Calculated properties

With DFT (PBEsol), we obtain for NaC2S2 (C2/m) an average first-shell bond length around the S site of 1.660 angstrom.